{"compound": "clean Si0.5Ge0.5(001)-(2×1) surface, pseudomorphically strained to Si (−2.0% strain)", "system": "reaction Al (adatom) + Si (top layer) → Al (top layer) + Si (adatom) (an adatom's exchange into the top layer), A = 2.36 nm² per surface cell", "method": "rev-vdW-DF2//r2SCAN+rVV10", "remark": "not checked against measurements; one random arrangement of the alloy", "reverse reaction barrier, largest minimum-to-saddle-point rise [eV]": 0.64}
{"compound": "inverse spinel Zn2SnO4", "space_group": "P4122", "system": "Sc incorporated on the Zn sublattice (Sc_Zn), Wyckoff 4a site with 6 O neighbours, mean distance 2.13 Å, under the most favourable growth conditions, Δμ_Sc = -5.45 eV and Δμ_Zn = -0.48 eV relative to the elemental phases", "method": "r2SCAN with HSE06 band edges", "remark": "not checked against measurements", "formation energy at the VBM for charge state +1 [eV]": -2.65, "defect formation energy with EF halfway between the VBM and CBM [eV]": -1.02}
{"compound": "SiH3 adsorbed on Si-terminated NbSi2(10-12) precovered with 16.3 F per nm²", "system": "1.53 nm² cell", "method": "rev-vdW-DF2", "remark": "the surface itself rearranges; the layer rearranges into a higher form than its reference, and a lower one may exist; the layer has a lower arrangement that the search missed; may include a further rebuilding of the surface", "total net Bader charge summed over the adsorbate atoms [e]": 0.39, "adsorbate-induced work function change [eV]": -0.18, "wavenumber of the stiffest harmonic adsorbate mode [cm⁻¹]": 2236}
{"compound": "hydroxylated m-HfO2(-111) surface (OH coverage: 2.3 nm⁻² terminal, 2.3 nm⁻² bridging)", "system": "band of the Hf-O stretch of O bonded to Hf and Si (the higher in wavenumber of 2 such; one mode per cell) at the reacting site after the step O-H* + SiH3(NSi2H6) → O-SiH3* + disilazane, in-plane cell area of 1.3 nm²", "method": "r2SCAN+rVV10", "remark": "not checked against measurements; the product may have lower forms", "IIR per cell (E ⊥ surface) [km/mol]": 17}
{"compound": "amorphous SnO2", "system": "one He atom, at one cell's lowest site, centred 2.34 Å from the nearest atom of the undisturbed glass, closest contact He to O 2.39 Å, at rest", "method": "r2SCAN+rVV10", "remark": "a learned potential made the glass", "Bader atomic charge Q(He) [e]": -0.03, "maximum host-atom displacement [Å]": 0.05, "energy cost of deforming the glass [eV]": 0.02}
{"compound": "4H-SiC", "space_group": "P63mc", "system": "F–B complex (F_i–B_C), 4H polytype, charge +1, Cs symmetry, local vibrational mode: the 2nd highest of 2, in a phonon gap", "method": "r2SCAN", "fractional contribution of the defect's fluorine atom to the kinetic energy of the mode": 0.27, "fractional contribution of the defect's boron atom to the kinetic energy of the mode": 0.17, "kinetic energy fraction of the mode localized on a Si neighbor at 1.92 Å from the defect B": 0.12, "kinetic energy fraction of the mode localized on a Si neighbor at 1.67 Å from the defect F": 0.10, "kinetic energy fraction of the mode localized on a Si neighbor at 1.91 Å from the defect B": 0.06, "angle between the c axis and the displacement of the defect F atom [degrees]": 2}
{"compound": "Si(100)-(2×1), with one OH and one H on each dimer, and every OH on the same side of the row", "system": "reaction O-H* + O-Zr(C5H5)(NMe2)2* → (O)2Zr(C5H5)(NMe2)* + HNMe2 (later ligand exchange; following O-H* + ZrCp(NMe2)3 → O-Zr(C5H5)(NMe2)2* + HNMe2; the grafted Zr is bonded to one O of the surface), 1.18 nm² cell", "method": "r2SCAN+rVV10", "remark": "so low a frequency is only rough", "lower bound on the imaginary barrier frequency ω‡ [cm⁻¹]": 54}
{"compound": "single La interstitial in amorphous SiOₓ, x = 1.75", "system": "q = +3 e, Fermi level in mid-gap, arithmetic mean over the global-minimum sites of the cells", "method": "PBEsol on r2SCAN geometries", "remark": "not checked against measurements; the glass is a bond-switching model", "formation energy in the La-rich limit (bulk La reference) [eV]": 2.09, "solution energy (atomic La reference) [eV]": -2.65}
{"compound": "gas-phase dissociation NbCl5(SMe2)⁻ → NbCl4(SMe2)⁻ + Cl", "method": "ωB97M-V//ωB97X-D3(BJ)", "remark": "not checked against measurements; far from the other functionals", "dissociation energy D_0 [eV]": 3.40}
{"compound": "amorphous SiO2 surface with 4.1 OH groups per nm²", "system": "band of the antisymmetric C-H stretch of CH2 bonded to two C (mixed with the antisymmetric C-H stretch of CH2 bonded to C and Si; one mode per cell) at the reacting site before the step O-H* + O-Si(nPr)Cl2* → (O)2Si(nPr)Cl* + HCl (earlier: Si(nPr)Cl3 binds at O-H and loses Cl as HCl), in-plane cell area of 1.5 nm²", "method": "PBEsol", "remark": "one small patch, and a learned potential made the glass", "mean internuclear distance r of the bonds taking part in the stretch [Å]": 1.106}
{"compound": "clean W(110) dosed with 14.2 F atoms per nm²", "system": "one impact of a neutral 25 eV Ar atom, along the normal, aimed 0.1 Å from the highest W atom, closest distance of the line 1.27 Å to F 1.6 Å above the top and 1.48 Å to F 1.6 Å above the top, with the slab at 0 K, depths taken from the host's highest atom, positive beneath, negative above", "method": "r2SCAN molecular dynamics", "remark": "one trajectory, not a mean", "distance between the projectile and the closest atom at time 55 fs [Å]": 2.50, "distance between the projectile and the closest atom at time 74 fs [Å]": 2.78, "distance between the projectile and the closest atom at time 92.6 fs [Å]": 3.03, "distance between the projectile and the closest atom at time 113.1 fs [Å]": 3.31}
{"compound": "clean Ge(001)-(2×1)", "system": "reaction H2O(g) → OH* + H* (dissociative adsorption; OH goes to the Ge atom and H to the Sn atom) at the two atoms of one dimer (bare Ge and bare Sn), A = 2.56 nm² per surface cell", "method": "r2SCAN+rVV10", "d(O–Ge) at the TS (bond formed) [Å]": 1.93, "d(H–Sn) at the TS (bond formed) [Å]": 1.90, "TS bond length of the O–H bond that is cleaved [Å]": 1.48, "lower-bound estimate of the transition structure's imaginary frequency [cm⁻¹]": 1159}